| Crystal | Functional | Remark | Reaction energy E_rxn, non-interacting separate adsorbates [eV] |
|---|---|---|---|
| the reaction CH2NH* → CH2N* + H* on Al-terminated Ni2Al3(10-11) | optB88-vdW//rev-vdW-DF2 | not checked against measurements | -0.11 |
| the reaction CH3OH* → CH2OH* + H* on Al/Cu-terminated η2-CuAl(001) (axes b < c < a) | rev-vdW-DF2 | not checked against measurements | -0.06 |